Calculated properties

Compound  Symmetry  Functional  Shear modulus [GPa]  Young's modulus [GPa]
YFe₂B₂  I4/mmm  PBEsol  91  223
Fe₂W₃O₁₂  Pc  r2SCAN+U  37  76
B20 ruthenium monosilicide  -  r2SCAN  114  291
Ba₂RuNbO₆  Pm-3m  r2SCAN  98  249
La₂Fe₃O₇  P2₁  r2SCAN  37  99
K12BiInSn4O18  Cm  r2SCAN+rVV10  23  60
Ta₃FeRu₄  Pbam  r2SCAN  101  267
K₆Be₄O(CO₃)₆  R-3  r2SCAN  11  30
Nb₂Si  I4/mcm  r2SCAN  107  273
Re₃HSe₄  P-1  r2SCAN+rVV10  21  53
R-manganese dioxide  -  r2SCAN  87  219
CoMnO₃(OH)  Pmn2₁  r2SCAN  145  353